Compound & Functional & Result \\
\hline
Cu(100)/BaHI(001) junction & r2SCAN+rVV10 & shortest distance across 2.65 Å; interface dipole 0.693 eV \\
Fm-3m Pt(111) on P63/mcm Zr5Al3C(0001) & r2SCAN+rVV10 & shortest distance across 1.98 Å \\
Ag(100)/OsP$_2$(101) junction & r2SCAN+rVV10 & shortest distance across 2.51 Å; interface dipole -0.895 eV \\
Ta$_2$Si(101)/KAlF$_4$(001) junction & r2SCAN+rVV10 & shortest distance across 2.00 Å; interface dipole 4.30 eV \\